the reaction CH3CH2OH* → CH2CH2OH* + H* on Ru(0001) precovered with 2.9 PF3 per nm², 1.02 nm² cell / RPBE//rev-vdW-DF2 (remark: any barrier to entering the layer is left out) / apparent activation energy relative to the gas-phase reactant: 0.94 eV
reaction HI* → H* + I* on Mo(110) precovered with 2.3 acac per nm², 1.75 nm² cell, acac: acetylacetonate / RPBE//rev-vdW-DF2 (remark: the layer has a lower arrangement that the search missed; any barrier to entering the layer is left out; the saddle is mainly another motion than the bond's breaking) / apparent activation energy relative to the gas-phase reactant: 0.89 eV